DFT results

Within r²SCAN+rVV10, perovskite SrTiO3 with 3 Ba for Sr in 4 formula units (lowest arrangement found, (110) film clamped to the lattice of SrRuO3, space group Pmm2) (remark: not checked against measurements; for one orientation of the dopants) is found to have an average bond length at the Ba sites of 2.796 Å, a shortest bond distance involving barium of 2.745 Å, an ECN of Ba of 11.9, a largest deviation of Ba from its ideal lattice site of 0.08 Å, an average bond length at the Sr sites of 2.757 Å and a shortest bond distance involving strontium of 2.698 Å.
Ba-substituted perovskite SrTiO$_{3}$ (1 Ba on Sr sites per 4 formula units) ((110) film clamped to the lattice of SrRuO3, space group Pm) was studied in r²SCAN+rVV10 (remark: not checked against measurements; functionals give different space groups; for one orientation of the dopants), where its average bond length at the Ba sites equals 2.793 Å, its shortest bond distance involving barium equals 2.743 Å, its ECN of Ba equals 12.0, its largest deviation of Ba from its ideal lattice site equals 0.05 Å, its average bond length at the Sr sites equals 2.759 Å and its shortest bond distance involving strontium equals 2.694 Å.